Calculated properties

Formula, Space group, Case, Method, Remark, Result
La2SnI2, P-3m1, "two-dimensional structure, 1 layer", rVV10, -, energy of cleavage 0.26 J/m2
lanthanum scandium oxide (LaScO3), P21/m, "(001) face, 6.4 Å film", r2SCAN meta-GGA, -, CBM depth below vacuum 1.54 eV
PtPd3, P-6m2, "gold replacing platinum, 25% Au", DFT-LDA, -, density of states within about 0.4 eV of the Fermi energy 1.608 states/eV per atom
WTi2VC4, R-3m, -, r2SCAN meta-GGA, -, lattice constant a 3.023 angstrom; c-axis length 29.85 angstrom
Ba2MgAu3Zn4, P-4m2, "cadmium replacing magnesium, 1 in 4", GGA-PBEsol, -, density of states within about 0.4 eV of the Fermi energy 0.510 states/eV per atom
PdAl5, I4/mcm, "indium replacing palladium, 1 in 8", r2SCAN meta-GGA, doubtful, substitutional energy 3.97 eV
Pd3In, Pm-3m, -, BEEF-vdW, -, density of states within about 0.4 eV of the Fermi energy 0.743 states/eV per atom
TaCrGaC, P-6m2, -, r2SCAN+rVV10, -, density of states within about 0.4 eV of the Fermi energy 0.410 states/eV per atom; spin polarization P close to the Fermi level 27.36 %; largest single-site spin moment (m_max) 1.911 Bohr magnetons
MgY3Rh8, Cm, "neutral yttrium vacancy (next to 3 Mg, 12 Rh and 1 Y), 36-atom cell, from the pure elements", r2SCAN+SOC, doubtful: it includes the strain energy of another functional's geometry, defect formation enthalpy ΔHf 3.73 eV
Y5InAl4, P4/mmm, "neutral aluminum vacancy (site 1 of 2), 40-atom cell", GGA-PBEsol, -, density of states within about 0.4 eV of the Fermi energy 0.507 states/eV per atom
CuAu3Li16, I4/m, -, MACE-MPA-0 (machine-learned potential), -, elastic modulus C44 20.87 GPa; highest Γ-point phonon frequency of the simulation cell 372.6 cm^-1; alloy formation enthalpy from the I4/m parent compounds AuLi4 and CuLi4 0.117 meV per atom; νH 0.321; longitudinal sound velocity vl (polycrystalline) 3.233 km s⁻¹; S-wave velocity of the polycrystalline material 1.660 km s⁻¹
FeMo3B4, Pm, -, HSE06 hybrid DFT, -, magnetic moment per atom 0.47 μB per atom
Hf2NbMn8Al, P3m1, -, BEEF-vdW, -, density of states within about 0.4 eV of the Fermi energy 1.224 states/eV per atom; spin polarization P close to the Fermi level 5.22 %; largest single-site spin moment (m_max) 0.936 Bohr magnetons
Cd5Zn2S4Se3, R3m, "neutral selenium vacancy (site 1 of 3), 42-atom cell", HSE06 hybrid DFT, -, calculated largest Eg near the Fermi energy 1.455 eV; calculated occupied-unoccupied gap 1.455 eV
LaPdZn, Pnma, -, r2SCAN meta-GGA, -, volume 21.5 Å³/atom
SnSi5C6, Pmm2, "bismuth replacing tin, 1 in 6", r2SCAN meta-GGA, -, "lattice constant a 3.156 angstrom; unit-cell parameter b 9.540 angstrom; c-axis length 4.461 angstrom; ⟨dNN⟩ (dopant site, 4-fold coordination) 2.195 angstrom; lattice volume change on a per-atom basis 0.397 %"
V2Mn4GeSi, P4/mmm, "neutral vanadium vacancy (site 1 of 2), 32-atom cell, from the pure elements", MACE-MPA-0 (machine-learned potential), -, defect formation enthalpy ΔHf 2.66 eV
(10-10) YCuZn surface, P-62m, 18.3 Å film, r2SCAN meta-GGA, -, density of states within about 0.2 eV of the Fermi energy 0.815 states/eV per atom
(100) Ru2Rh3Pt4 surface, C2/m, 10.9 Å film, r2SCAN+SOC, doubtful: it includes the strain energy of another functional's geometry, γ_surf 2.90 J/m2
HfGaTl2, Fmmm, -, SevenNet-0 (machine-learned potential), -, volume 22.5 Å³/atom
(100) V8Cr surface, I4/mmm, 17.7 Å film, MACE-MPA-0 (machine-learned potential), -, γ_surf 2.81 J/m2
(110) RbKMnF6 surface, F-43m, 11.8 Å film, vdW-DF-C09, doubtful: it includes the strain energy of another functional's geometry, γ_surf 0.33 J/m2
In4PAsSb2, Amm2, "sulfur replacing arsenic, 1 in 4", r2SCAN meta-GGA, -, "lattice constant a 4.457 angstrom; unit-cell parameter b 8.919 angstrom; c-axis length 12.52 angstrom; ⟨dNN⟩ (dopant site, 4-fold coordination) 2.689 angstrom; lattice volume change on a per-atom basis 0.208 %"
Heusler DyAu2In, -, -, GGA-PBEsol, -, density of states within about 0.2 eV of the Fermi energy 2.408 states/eV per atom; mean Fermi velocity ⟨vF⟩ 1.626 10⁵ m/s; spin polarization P close to the Fermi level -80.91 %; largest single-site spin moment (m_max) 4.706 Bohr magnetons